Simulation summary

Crystal; Symmetry; System; Theory; Remark; Result
B2 BeCu; -; Be–Cu exchange defect, charge: 0; r2SCAN; -; E_f (close antisite pair) 0.73 eV
TiS3; P21/m; (10-1) facet, terminated by S over 2 S; r2SCAN+rVV10; -; outward displacement of the outermost S atoms relative to the slab centre -0.01 Å
Al2Te5; C2/m; -; r2SCAN+rVV10; -; "E_vac − E_CBM (monolayer) 3.58 eV; layer thickness between outermost atomic planes 4.10 Å; interlayer spacing in the crystal 6.81 Å; nearest atom-pair distance across the interlayer gap 4.09 Å"
GaLaSr2O5; Fmmm; vanadium on the gallium site; r2SCAN with HSE06 band edges; -; "trap level Et − Ev (2+/+) 2.43 eV; trap depth Ec − Et (2+/+) 2.56 eV; trap level Et − Ev (+/0) 3.16 eV; trap depth Ec − Et (+/0) 1.83 eV; trap level Et − Ev (0/−) 3.98 eV; trap depth Ec − Et (0/−) 1.01 eV"
beta-ReCl4; P2/c; (010) surface, ending in 2 Cl over 2 Cl; r2SCAN+rVV10; -; outward displacement of the outermost Cl atoms relative to the slab centre 0.06 Å
Mg2SeS; P3m1; fluorine on the sulfur site (F(S)); r2SCAN with HSE06 band edges; -; "trap level Et − Ev (+/0) 3.02 eV; trap depth Ec − Et (+/0) 0.83 eV; trap level Et − Ev (0/−) 3.39 eV; trap depth Ec − Et (0/−) 0.46 eV"
AgCaF3; Pnma; (010) facet, terminated by AgF over F, from the bulk band edges; HSE06; -; VBM depth below vacuum 7.49 eV
Al2O3; R-3c; S(i) migration, corundum, 2- charge state; r2SCAN; -; migration barrier for 3D percolation 2.41 eV
SmK2P2S7; C2; (001) facet, terminated by K over S; r2SCAN+rVV10; -; specific surface energy 0.14 J/m^2
CoWP; Pnma; neutral missing cobalt atom (v(Co)), under cobalt-rich conditions; r2SCAN; -; "formation energy before geometry optimization 1.31 eV; net moment change 0.0 Bohr magnetons"
La2O3; -; F migration by the vacancy mechanism, hexagonal, on O's site, paired with a vacancy of O, charge +3; HSE06; "The guest and the vacancy have formal charges of one sign, so they may repel, and be kept together only by the definition; this method missed its lab check"; Em in the (0 0 1) plane 0.56 eV
zinc-blende GeSi; F-43m; indium on the germanium site (In(Ge)), at the chemical potential limit most favorable to the defect; r2SCAN with HSE06 band edges; -; "E_f(q = 0, EF = E_VBM) 1.50 eV; E_f(q = -1, EF = E_VBM) 1.65 eV"
sillenite Bi12SiO20; -; missing silicon atom (v(Si)), at the chemical potential limit most favorable to the defect; r2SCAN with HSE06 band edges; further charges may be stable; "E_f(q = +2, EF = E_VBM) 2.15 eV; E_f(q = +1, EF = E_VBM) 2.44 eV; E_f(q = 0, EF = E_VBM) 3.75 eV; E_f(q = -1, EF = E_VBM) 5.01 eV; E_f(q = -2, EF = E_VBM) 6.84 eV; E_f(q = -4, EF = E_VBM) 8.80 eV"
sarcopside-type Ni3P2O8; P21/c; neutral missing oxygen atom (v(O)), 4e site (0.45, 0.7, 0.83), under O-rich conditions; r2SCAN+U; -; E_f 4.87 eV
In2SbP; I-42d; (101) surface, ending in half a plane of Sb over In, from the bulk band edges; HSE06; -; VBM depth below vacuum 4.76 eV
ZnMg2O3; Cmc21; small electron polaron; r2SCAN; no self-trapped carrier was found; self-trapping energy 0.00 eV
Cu2Mg2Sr3P4; P-3m1; (10-11) facet, terminated by Cu over P, Sr, Mg and P, from the bulk band edges; r2SCAN; -; VBM depth below vacuum 3.13 eV
K2PbCr2O8; R-3m; (0001) surface, ending in K over 3 O, from the bulk band edges; r2SCAN; -; VBM depth below vacuum 4.90 eV
InCo2Y2; Cmmm; (001) facet, terminated by 2 Y over Co2In; r2SCAN; -; work function 3.23 eV
La2IrO5; I4/m; (210) surface, ending in LaO over IrO3; r2SCAN; -; outward displacement of the outermost O atoms relative to the slab centre -0.09 Å
ZnMg3O4; P4/mmm; missing oxygen atom (v(O)), 1d site at (0.5, 0.5, 0.5); HSE06; -; "trap level Et − Ev (2+/+) 2.07 eV; trap depth Ec − Et (2+/+) 2.46 eV; trap level Et − Ev (+/0) 2.33 eV; trap depth Ec − Et (+/0) 2.20 eV"
Sn2Ag3Ge3P6; I-43m; missing phosphorus atom (v(P)); r2SCAN with HSE06 band edges; -; "trap level Et − Ev (0/−) 0.02 eV; trap depth Ec − Et (0/−) 0.48 eV; trap level Et − Ev (−/2−) 0.09 eV; trap depth Ec − Et (−/2−) 0.41 eV; trap level Et − Ev (2−/3−) 0.21 eV; trap depth Ec − Et (2−/3−) 0.29 eV"
Ba2CaB2O6; C2/m; fluorine on the oxygen site (F(O)), on the 4i (0.28, 0, 0.18) site; r2SCAN with HSE06 band edges; -; "trap level Et − Ev (+/−) 4.36 eV; trap depth Ec − Et (+/−) 1.53 eV"
BiMg2O6P; Cmcm; (110) facet, terminated by MgO over 2 O, from the bulk band edges; HSE06; -; VBM depth below vacuum 7.39 eV